{"compound": "C2 adsorbed on Rh(111)", "method": "rev-vdW-DF2", "minimum bond length from adsorbed-species carbon to surface rhodium [angstrom]": 1.98, "d_C–C of the adsorbed species [angstrom]": 1.39}